Simulation summary

[LDA+U] monoclinic V2Cd2O7 (space group C2/m, #12), F on the O site (site 1 of 3), 1 in 21: net spin moment of the cell = 1 μB, largest spin moment on one atom = 0.537 μB
[PBEsol] TeSe (space group P4/mmm), (110) surface, 11.5 Å film: mean distance to the nearest neighbour = 2.843 Å, distance between the film's outermost nuclei = 8.812 Å, shortest distance between two atoms = 2.806 Å
[PBE] orthorhombic Sn4SiGe3O16 (space group Pmm2, #25): electron effective mass = 0.20 electron masses
[PBE] hexagonal TaSiC2(10-10) surface (space group P6_3mc, #186), 11.1 Å film: surface energy = 1.51 J/m²
[PBE0] monoclinic AlGa2In3N6 (space group Cm, #8): computed widest gap near the Fermi level = 2.480 eV, computed gap between filled and empty levels = 2.480 eV
[PBE] ceria (CeO2), Nd on the Ce site, 1 in 8: substitution energy = 1.60 eV
[PBEsol] trigonal W3Nb2C2N3 (space group P3m1, #156): formation energy = -0.60 eV per atom
[HSE06] Hg3S2Se (space group Cm): computed smallest direct gap = 0.164 eV
[LDA] rhombohedral GaInAsSb (space group R3m, #160), Sn on the As site, 1 in 7: density of states within about 0.4 eV of the Fermi level = 0.144 states/eV per atom
[rev-vdW-DF2] HfSiTe, I on the Te site in a sheet, under +0.5% of biaxial strain in its plane, 1 in 8 (remark: doubtful): density of states within about 0.4 eV of the Fermi level = 0.278 states/eV per atom
[PBE] orthorhombic ordered In0.8Ga0.2As(100) surface (space group Imm2, #44), 4.3 Å film: electron affinity = 3.63 eV
[AM05] monoclinic AuPt3La2Si4 (space group C2, #5), neutral vacant La site (next to 2 Au, 8 Pt and 8 Si), 30-atom cell: density of states within about 0.4 eV of the Fermi level = 0.413 states/eV per atom